Computed values

HSE06+D3(BJ) run on Hf2Zr3Se7Te3 (space group Cm, monoclinic), two-dimensional (2D) nanosheet, 1 layer finished: electron affinity = 4.85 eV
HISS run on SnGeTe2 (space group Cm, monoclinic), (010) face, 6.4 Å film finished: electron affinity = 4.21 eV
GAM run on BeTlBr3 (space group C2/m), (001) surface, 21.7 Å film finished: electron affinity = 2.82 eV
HSE run on LaMnSbO6 (space group P312, trigonal), (11-20) face, 7.7 Å film finished: electron affinity = 4.36 eV
HSE06+D3 run on Sn3S4Se2 (space group R3, rhombohedral), two-dimensional (2D) nanosheet, 2 layers (remark: doubtful) finished: electron affinity = 4.83 eV
rev-vdW-DF2 run on TiBr2 (titanium dibromide) (space group C2/m, monoclinic), two-dimensional (2D) nanosheet, 1 layer finished: electron affinity = 4.35 eV
r²SCAN run on InBiS, substitutional Te on the S site (TeS) in a sheet, 1 in 12 finished: electron affinity = 3.40 eV
TASK run on Sr2CrN3 (space group P-1, triclinic), (001) face, 6.0 Å film finished: electron affinity = 0.94 eV
HSE run on K2TiF5 (space group Immm, orthorhombic), (100) face, 4.0 Å film finished: electron affinity = 0.91 eV
HISS run on LuSeO3Cl (space group Pnma, orthorhombic), (010) face, 3.4 Å film finished: electron affinity = 1.76 eV
r²SCAN+rVV10 run on LaFI2, substitutional Y on the La site (YLa) in a sheet, 1 in 9 finished: electron affinity = 3.69 eV
HSE run on Na4AgI5 (space group R-3m, rhombohedral), (11-20) face, 6.7 Å film finished: electron affinity = 2.38 eV
SCAN+rVV10 run on Rh2O3 (rhodium(III) oxide) (space group Pbcn, orthorhombic), (100) face, 14.5 Å film finished: electron affinity = 3.91 eV
r²SCAN+rVV10 run on Nb3TeCl7 (space group P-3m1, trigonal), two-dimensional (2D) nanosheet, 2 layers finished: electron affinity = 4.46 eV
GGA-PBEsol run on Cd3O2Cl2 (space group P21/c, monoclinic), (001) face, 11.9 Å film finished: electron affinity = 4.89 eV
r²SCAN run on FrCuO (space group Cmcm, orthorhombic), (100) face, 6.1 Å film finished: electron affinity = 0.98 eV